First-principles data

amorphous TiSi2O6, one Cl2 molecule / rev-vdW-DF2 on r2SCAN+rVV10 geometries (remark: not checked against measurements; a learned potential made the glass; for the intact gas, which may also react with the glass; in some cells counted from a lower form of the glass) / insertion energy at the most favorable site (from the gas phase, negative when bound, median across 5 cells) -0.47 eV